First-principles data

TM run on Fe5GaAl2 [P4/mmm] (remark: doubtful: it includes the strain energy of another functional's geometry) finished: formation energy = -0.19 eV/atom